Simulation summary

crystal  symmetry  theory  calculated band gap [eV]
triclinic BiYO  P-1  r2SCAN+rVV10  0.0